First-principles data

## Na5VO5 [Pbcm]
r²SCAN results
B/G ratio: 1.78
longitudinal wave speed c_L: 5.72 km/s
transverse speed of sound: 3.24 km/s
average speed of sound: 3.61 km/s
Debye temperature T_D: 449 K
minimum lattice thermal conductivity: 1.2 W/(m K)

## ClPbSTl [P3m1]
r²SCAN+rVV10 results
conduction-band effective mass: 0.32 m_e

## Ti2CoPt [P2/m]
r²SCAN results
resistivity–mean free path product along the worst axis: 35.8 ×10⁻¹⁶ Ω m²
current spin polarization: 6 %

## CoKP2Ru [I-4m2]
r²SCAN results
shortest Co–P bond length: 2.25 Å
shortest Ru–P bond length: 2.25 Å
shortest K–P bond length: 3.40 Å

## Sc3Ni2 [P-3m1]
r²SCAN results
mean atoms-in-molecules (AIM) basin volume for Sc: 12.8 Å^3
mean atoms-in-molecules (AIM) basin volume for Ni: 26.4 Å^3

## PdTi2Zn5 [I4/mmm]
r²SCAN results
shortest Pd–Zn bond length: 2.68 Å
shortest Zn–Zn distance: 2.68 Å
shortest Ti–Zn bond length: 2.73 Å

## Ga6SnZn [P4/mmm]
r²SCAN results
interband contribution to ε_2 at 3 eV: 5.2
interband contribution to ε_2 at 5 eV: 1.0

## AgF5RbY [C2/c]
r²SCAN results
electron DOS mass m_de: 0.64 m_e
effective density of states at the conduction band edge at 300 K: 1.3e+19 cm⁻³
energy separation to the next conduction band: 1.62 eV
hole mass: 17 m_e
hole density-of-states effective mass: 14 m_e
N_V (300 K): 1.3e+21 cm⁻³

## BeCs2F4 [Pnma]
HSE results
theoretical smallest direct gap: 9.13 eV
theoretical E_g^SOC: 9.06 eV

## ordered Hg0.5Cd0.5I2 [P-4m2]
r²SCAN+rVV10 results
in-plane (ab) electron effective mass: 0.27 m_e
electron m* (∥ c): 0.34 m_e

## Cr11K3S18 [C2/m]
r²SCAN results
elastic tensor component C11: 119 GPa
elastic tensor component C12: 39.3 GPa
elastic tensor component C13: 36.9 GPa
elastic tensor component C22: 149 GPa
elastic tensor component C23: 24.9 GPa
elastic tensor component C33: 87.8 GPa

## C4H5N5O2 [P21/c]
r²SCAN+rVV10 results
N 2p electron count per atom (filled states): 3.5
nitrogen 2p band centre (filled states only, valence band top at zero): -3.89 eV

## BrFe3O8Pb4 [P4/mmm]
HSE results
theoretical smallest direct gap: 2.78 eV
theoretical E_g^SOC: 2.43 eV

## Sc4Sb3P [Cmmm]
r²SCAN results
mean atoms-in-molecules (AIM) basin volume for Sc: 11.9 Å^3
mean atoms-in-molecules (AIM) basin volume for Sb: 37.0 Å^3
mean atoms-in-molecules (AIM) basin volume for P: 31.1 Å^3

## GeRbS2SeTl [C2/m]
HSE results
theoretical smallest direct gap: 2.68 eV
theoretical E_g^SOC: 2.25 eV
theoretical SOC-corrected minimum direct gap: 2.58 eV

## HfO6SrW [P-31c]
r²SCAN results
main component V_zz of the EFG tensor at Sr: -1.35 ×10²¹ V/m²
strontium electric field gradient (EFG) asymmetry parameter: 0.00
magnitude of C_Q(Sr): 9.97 MHz
highest nuclear quadrupole resonance frequency of strontium: 1.66 MHz
main component V_zz of the EFG tensor at Hf: 8.77 ×10²¹ V/m²
hafnium electric field gradient (EFG) asymmetry parameter: 0.00